DFT results

[DD-PBE0 on HSE06 geometries] α-Al2O3 (R-3c), C_{Al}, charge state +3, total spin 1, approximate point group C1: net spin on all the Al atoms = -0.04 electrons, net spin on all the C atoms = 0.00 electrons, net spin on all the O atoms = 2.04 electrons
[scalar-relativistic Hartree-Fock] single gas-phase pair of neutral Cr atoms, lowest state found, referenced to the free atoms (remark: not checked against measurements): interaction energy (0.5 Å apart) = 1055.4 eV, interaction energy (0.6 Å apart) = 533.4 eV, interaction energy (0.7 Å apart) = 281.4 eV, interaction energy (0.8 Å apart) = 157.7 eV, interaction energy (0.9 Å apart) = 93.57 eV, interaction energy (1 Å apart) = 57.99 eV
[ωB97X-D3(BJ)] the reactant complex of the gas-phase protolysis CuCl + (CH3)2NNH2 → Cu(CH3N(CH3)NH) + HCl, singlet: entropy at 298 K and 1 bar relative to the separated reactants = -156.3 J/(mol K), total Hirshfeld charge on the first reactant's atoms = -0.25 e
[CCSD(T)//ωB97X-D3(BJ)] gaseous Zr(SH)3, name: tris(sulfanyl)zirconium (remark: not checked against measurements): vertical ionization energy = 7.35 eV, adiabatic ionization energy = 7.02 eV, vertical electron affinity = 1.31 eV, adiabatic electron affinity (the anion is rearranged) = 3.46 eV, anion vertical detachment energy (the anion is rearranged) = 4.77 eV
[harmonic transition-state theory on optB88-vdW//rev-vdW-DF2] decomposition of CH2NCH2* into CH2NCH* and H* over the Mo/Si-terminated (110) facet of MoSi2 in its tetragonal phase (remark: the same calculation in rev-vdW-DF2 missed its lab check on barriers): log10 of the forward rate constant in s⁻¹ (200 °C) = 8.3, log10 of the forward rate constant in s⁻¹ (300 °C) = 9.2, log10 of the forward rate constant in s⁻¹ (400 °C) = 9.8, log10 of the backward rate constant in s⁻¹ (300 °C, per site at unit coverages) = 8.7
[r²SCAN on r²SCAN+rVV10 geometries] free-standing (-111) slab of monoclinic (P21/c) Hf0.5Zr0.5O2 with 6 cation layers, Hf and Zr in alternate planes, bare, doped with 1 Ge for Hf per 44 Å² cell, dopants in the second cation layer (remark: not checked against measurements): solution energy (taking up rutile GeO2 and giving off monoclinic HfO2) = 1.103 eV per Ge, change on doping in the vacuum-level step (face near the dopants minus far face) = -0.09 eV
[transition-state theory on optB88-vdW//r²SCAN+rVV10] clean W(110), reaction HfCp2Cl2 → Hf(C5H5)2Cl* + Cl* (HfCp2Cl2 = dichlorobis(cyclopentadienyl)hafnium) at a full inhibitor layer of (dimethylamino)trimethylsilane (bound by SiMe3(NMe2) → SiC5H14N* + ½ H2; 2.0 per nm²), less one molecule per cell,, lateral cell area 1.48 nm², under 10 Pa of gas (remark: not checked against measurements; with estimated vibrations): log10 of the forward rate per site in s⁻¹, ignoring the reverse reaction (250 °C) = 4.1
[ωB97X-D3(BJ)] gaseous GeO⁻, doublet, anion of: germanium monoxide: zero-point energy = 0.055 eV, harmonic wavenumber = 894 cm-1
[r²SCAN+rVV10] Ge(100)-(2×1), with one H on each dimer atom, etch step (*Ge)GeF3 + H2O(g) → *GeH + GeF3(OH)(g) (H2O breaking the last Ge-Ge back bond; once the site has reacted with 2 HF), 1.28 nm² cell: change in the cell's outward dipole (at the transition state, from the surface before the step) = 0.09 e Å, Hirshfeld charge of the reacting O atom (at the transition state) = -0.21 e, Hirshfeld charge of the reacting H atom (at the transition state) = 0.02 e
[r²SCAN+rVV10] ZrO2 in the polar orthorhombic Pca2_1 phase, single-domain (101) epitaxial film at +3% in-plane biaxial strain, 1 ∥ long axis, 3 ∥ polarization defined relative to the fluorite phase (remark: not checked against measurements): piezoelectric constant e31 = -4.16 C/m², piezoelectric constant e32 = -2.83 C/m², piezoelectric constant e15 = -0.36 C/m², piezoelectric constant e24 = 0.82 C/m²
[HSE06 on r²SCAN geometries] heavily doped InAs (F-43m) with 3.12% substitution of As by S ([S] = 5.6×10²⁰ cm⁻³), periodically repeated neutral impurity, at the pure host's r2SCAN+rVV10 lattice constants, SOC not included (remark: not checked against measurements): shift of the valence band edge on doping (aligned at the host's cores) = -0.076 eV, spectral weight kept by the valence band edge = 97 %, share of the valence band edge on S = 1.1 %, shift of the conduction band edge on doping (aligned at the host's cores) = -0.132 eV, spectral weight kept by the conduction band edge = 98 %, share of the conduction band edge on S = 1.5 %
[transition-state theory on HSE06-D3(BJ)//r²SCAN+rVV10] Cu2O(100) surface bearing 5.6 bridging OH groups per nm², representing the native oxide of copper, bis(ethylcyclopentadienyl)ruthenium adsorbed on a full inhibitor layer of ethanol (bound by EtOH + OH* → C2H5O* + H2O; 5.6 per nm²), less one molecule per cell,, lateral cell area 1.43 nm², under 10 Pa of gas (remark: not checked against measurements; with estimated vibrations): log10 of the equilibrium fractional coverage by the intact molecule, ignoring reactions (250 °C) = -7.7